Simulation summary

According to DFT (LDA), orthorhombic GaAlPBi (space group #25) has a min. optical phonon freq. at Γ (imag. as negative) of 56.53 cm-1.
According to DFT (PBEsol), monoclinic Ca2LaTaO6 (calcium lanthanum tantalum oxide) (space group #12) (shear strain of +1.12% between the [100] and [010] directions) has a min. optical phonon freq. at Γ (imag. as negative) of -38.75 cm-1, a direction-averaged optical dielectric constant of 4.511 and a n_avg (long-wavelength limit, mean over directions) of 2.124.
According to DFT (PBEsol), cubic barium silicofluoride (space group #225) (+4.5% (001) biaxial strain, out-of-plane dimension fixed) has a min. optical phonon freq. at Γ (imag. as negative) of 54.32 cm-1, a direction-averaged optical dielectric constant of 1.770, a n_avg (long-wavelength limit, mean over directions) of 1.330 and an optical anisotropy Δn (ne − no) of 0.010.
At the GFN1-xTB (tight binding) level, orthorhombic ordered Si0.5Ge0.125Sn0.375 (space group #25) shows a min. optical phonon freq. at Γ (imag. as negative) of 38.41 cm-1.
According to hybrid DFT (HSE06), tetragonal Y-Ru-In compound YRuIn5 (space group #123) has a min. optical phonon freq. at Γ (imag. as negative) of 72.27 cm-1.
At the DFT (LDA) level, tetragonal LiCuSc2S4 (lithium copper scandium sulfide) (space group #121) (cell parameters taken from LiCuSc2Se4) shows a min. optical phonon freq. at Γ (imag. as negative) of 87.39 cm-1.
According to hybrid DFT (HSE06), tetragonal Ti-Rh-Al compound TiRhAl5 (space group #123) has a min. optical phonon freq. at Γ (imag. as negative) of 162.9 cm-1.
At the DFT (r2SCAN) level, cubic Cs2NaGaH6 (cesium sodium gallium hydride) (space group #225) shows a min. optical phonon freq. at Γ (imag. as negative) of 80.00 cm-1, a direction-averaged optical dielectric constant of 3.747, a n_avg (long-wavelength limit, mean over directions) of 1.936 and an optical anisotropy Δn (ne − no) of 0.000.
At the DFT (r2SCAN) level, MgLa2Y (space group I-4m2) shows a min. optical phonon freq. at Γ (imag. as negative) of 32.26 cm-1.
At the DFT (PBEsol) level, tetragonal Eu4Sb2O (space group #139) shows a min. optical phonon freq. at Γ (imag. as negative) of 57.07 cm-1.
According to vdW-DF2, hexagonal SrPt3Si2 (strontium platinum silicide) (space group #191) has a min. optical phonon freq. at Γ (imag. as negative) of -71.47 cm-1.
At the DFT (PBEsol) level, rhombohedral BeCd2ZnS4 (beryllium cadmium zinc sulfide) (space group #160) shows a min. optical phonon freq. at Γ (imag. as negative) of 33.66 cm-1, a direction-averaged optical dielectric constant of 6.094, a n_avg (long-wavelength limit, mean over directions) of 2.469 and an optical anisotropy Δn (ne − no) of 0.071.
At the PET-OMat-S (machine-learned potential) level, rhombohedral YGaSe2 (yttrium gallium selenide) (space group #166) shows a min. optical phonon freq. at Γ (imag. as negative) of 55.37 cm-1.
According to DFT (PBEsol), tetragonal Mg-Cd-Cu compound MgCdCu (space group #129) has a min. optical phonon freq. at Γ (imag. as negative) of 65.78 cm-1.
According to hybrid DFT (HSE06), tetragonal Cu2AlBSe4 (space group #82) (-3% [001] uniaxial strain) has a min. optical phonon freq. at Γ (imag. as negative) of 62.44 cm-1.
At the BEEF-vdW level, Cu2CdSnTe4 (space group I-42m) (+1.6% uniaxial strain along [001]) shows a min. optical phonon freq. at Γ (imag. as negative) of 39.15 cm-1.